1. Ba3CaTe4 in Cmmm: optB88-vdW lowest optical phonon at the zone centre (negative if imaginary) 40.97 cm⁻¹
2. NbO10P2Sb in P4mm, biaxially strained by +1.6% in the (001) plane: r2SCAN+D3(BJ)-ATM lowest optical phonon at the zone centre (negative if imaginary) -38.97 cm⁻¹, mean electronic relative permittivity 3.752, long-wavelength refractive index (mean over directions) 1.937
3. HLiO3Y2 in Immm: r²SCAN lowest optical phonon at the zone centre (negative if imaginary) 116.4 cm⁻¹
4. Co2Fe8GaSn in I4/mmm: PET-OMat-S (machine-learned potential) lowest optical phonon at the zone centre (negative if imaginary) 110.8 cm⁻¹